DFT results

B21 N5 O24 (No. 155) by DFT (r2SCAN) => percentage of the positive CTE contribution offset by negative-Grüneisen modes at 300 K (r2SCAN) 19 %
Ga2 Ir2 Mg1 (No. 164) by r2SCAN+rVV10 => ΔHf -0.34 eV per atom
Ge3 Nd1 Ni1(1 0 1) slab (No. 65), without spin polarization by DFT (r2SCAN) => E_vac − EF 3.73 eV
Nb1 Ni4 P16 (No. 15) by r2SCAN+rVV10 => volume 14.6 Å^3/atom
B6 Ni2 Y3 (No. 71) by DFT (r2SCAN) => volume 11.8 Å^3/atom
Br2 O6 Sr1 (No. 4) by r2SCAN, of the electrons alone, at long wavelengths => optical birefringence 0.149, index of refraction 1.665
K1 O3 Ru1 (No. 221) by r2SCAN+U => maximum local magnetic moment 1.36 μ_B, saturation magnetization 0.00 T, energy of the lowest non-ferromagnetic order relative to the ferromagnetic state -202 meV per magnetic atom
Au2 Hg1 (No. 71) by r2SCAN+rVV10 => K0 130 GPa